DFT results

* α-cristobalite SiO2(101) with 4.9 single silanols per nm², band of the antisymmetric Hf-O stretch of OH bonded to Hf (one mode per cell) at the reacting site before the step Hf-O-H* + Hf(NMe2)4 → Hf-O-Hf(NMe2)3* + HNMe2 (earlier: HfCl4 binds at O-H and loses Cl as HCl, then H2O replaces the grafted group's Cl with OH, releasing HCl (three times)), 1.6 nm² cell: DFT-PBEsol (remark: not checked against measurements; less sure, as it couples to atoms that were held) surface-normal component of the infrared intensity per cell 1.3 km/mol